Simulation summary

Calculations on Pr2N in P-3m1 with r²SCAN yield a mass density of 6.43 g/cm3 and an energy above the lowest-energy combination of other phases of 54 meV atom⁻¹.

With r2SCAN+rVV10, we obtain for Bi2 In2 Se5 in R3m a mass density of 6.56 g/cm3, an energy above the lowest-energy combination of other phases of 13 meV atom⁻¹ and a crystal binding energy relative to isolated atoms of 3.19 eV atom⁻¹.